DFT results

Within optB88-vdW//rev-vdW-DF2, H$_{2}$* on Ru(0001) at an EtCp precoverage of 1.3 nm⁻² (1.59 nm² cell) (remark: the same calculation in rev-vdW-DF2 missed its lab check on clean surfaces; an adsorbed state may be short-lived; it may split as it lands; the clean surface's cell may differ in width) is found to have a weakening of adsorption relative to the clean surface (positive if weaker) of 0.03 eV.